1. ligand redistribution NbF5(g) + Si2H6(g) → NbHF4(g) + SiH3SiH2F(g): ωB97X-D3(BJ) activation entropy ΔS‡ at 298 K and 1 bar for the singlet pathway from isolated reactants -154.4 J/(mol K), ZPE contribution to ΔH‡ relative to the separated reactants on the singlet surface 6.4 kJ/mol
2. protonolysis reaction SiH2Cl2(g) + HCl(g) → SiHCl3(g) + H2(g): ωB97X-D3(BJ) activation entropy ΔS‡ at 298 K and 1 bar for the singlet pathway from isolated reactants -131.9 J/(mol K), ZPE contribution to ΔH‡ relative to the separated reactants on the singlet surface 1.7 kJ/mol
3. ligand redistribution TiCl4(g) + SiH(CH3)3(g) → TiHCl3(g) + SiCl(CH3)3(g): ωB97X-D3(BJ) activation entropy ΔS‡ at 298 K and 1 bar for the singlet pathway from isolated reactants -151.4 J/(mol K), ZPE contribution to ΔH‡ relative to the separated reactants on the singlet surface 2.7 kJ/mol
4. gas-phase protolysis Ir(acac)(CO)2 + HN(CH3)2 → Ir(N(CH3)2)(CO)2 + Hacac, Hacac: acetylacetone (enol), acac: acetylacetonate: ωB97X-D3(BJ) activation entropy ΔS‡ at 298 K and 1 bar for the singlet pathway from isolated reactants -166.9 J/(mol K), ZPE contribution to ΔH‡ relative to the separated reactants on the singlet surface -1.8 kJ/mol
5. gas-phase reaction Ru(chd)(CO)2 + cyclo[NHSiH2NHSiH2] → RuH(cyclo[NSiH2NHSiH2])(chd)(CO)2, second reactant: a molecular model of a silazane ring of two Si; surface modeled: silicon nitride; chd: 1,3-cyclohexadiene: ωB97X-D3(BJ) (remark: a structure keeps a stray imaginary mode) activation entropy ΔS‡ at 298 K and 1 bar for the singlet pathway from isolated reactants -175.3 J/(mol K), ZPE contribution to ΔH‡ relative to the separated reactants on the singlet surface -7.6 kJ/mol
6. gas-phase reaction CoCp(CO) + Si(OH)(NH2)3 → CoH(OSi(NH2)3)Cp(CO), second reactant: a molecular model of a silanol on nitride; surface modeled: silicon nitride: ωB97X-D3(BJ) ΔS‡(298 K, 1 bar) from separated reactants on the triplet surface -182.3 J/(mol K), zero-point component of ΔH‡ for the S = 1 pathway vs. separated reactants -9.9 kJ/mol
7. gas-phase reaction HfCl4 + HOSiH2OSiH2OH → Hf(OSiH2OSiH2OH)Cl3 + HCl, path: direct proton transfer from the second OH; second reactant: a molecular model of a pair of neighbouring silanols; surface modeled: silica: ωB97X-D3(BJ) activation entropy ΔS‡ at 298 K and 1 bar for the singlet pathway from isolated reactants -203.1 J/(mol K), ZPE contribution to ΔH‡ relative to the separated reactants on the singlet surface -5.5 kJ/mol
8. gas-phase reaction Si(CH3)3(N(CH3)2) + Si(OH)(NH2)3 → Si(CH3)3(OSi(NH2)3) + HN(CH3)2, second reactant: a molecular model of a silanol on nitride; surface modeled: silicon nitride: ωB97X-D3(BJ) activation entropy ΔS‡ at 298 K and 1 bar for the singlet pathway from isolated reactants -213.0 J/(mol K), ZPE contribution to ΔH‡ relative to the separated reactants on the singlet surface 9.6 kJ/mol
9. addition reaction WO2Cl2 + Si2H6 → WO(SiH3O)(SiH3)Cl2 in the gas phase: ωB97X-D3(BJ) activation entropy ΔS‡ at 298 K and 1 bar for the singlet pathway from isolated reactants -174.0 J/(mol K), ZPE contribution to ΔH‡ relative to the separated reactants on the singlet surface 9.1 kJ/mol
10. the gas-phase ligand exchange ZnCl2 + SiH2Cl2 → ZnHCl + SiHCl3: ωB97X-D3(BJ) activation entropy ΔS‡ at 298 K and 1 bar for the singlet pathway from isolated reactants -150.6 J/(mol K), ZPE contribution to ΔH‡ relative to the separated reactants on the singlet surface 3.7 kJ/mol
11. the gas-phase reaction HfCpCl3 + Si(OH)(OSiH3)3 → HfCp(OH)Cl2 + SiCl(OSiH3)3, second reactant: a molecular model of a lone silanol; surface modeled: silica: ωB97X-D3(BJ) (remark: another of the model's groups binds in the highest saddle, which may lie too low) activation entropy ΔS‡ at 298 K and 1 bar for the singlet pathway from isolated reactants -270.4 J/(mol K), ZPE contribution to ΔH‡ relative to the separated reactants on the singlet surface 8.6 kJ/mol
12. protonolysis reaction GaF3(g) + HCl(g) → GaClF2(g) + HF(g): ωB97X-D3(BJ) activation entropy ΔS‡ at 298 K and 1 bar for the singlet pathway from isolated reactants -134.8 J/(mol K), ZPE contribution to ΔH‡ relative to the separated reactants on the singlet surface 1.5 kJ/mol